formula, case, theory, remark, phononic thermal conductivity k_ph at 200 K [W/(m·K)], phononic thermal conductivity k_ph at 400 K [W/(m·K)], phononic thermal conductivity k_ph at 600 K [W/(m·K)]
4H-CSi, "carbon-site zinc, 4H, hex. C site, net charge -1, 1 unpaired spin, 1E+20 defects/cc, excl. free-carrier scattering, orientation avg.", r2SCAN + T-matrix and Boltzmann transport, "this method missed its lab check on dopants that give free carriers; the defect's scattering is probably a little low; leaves out scattering by the defect's spin or reorientation; rough, as its electronic state depends on the k-points", 176, 93.1, 68.3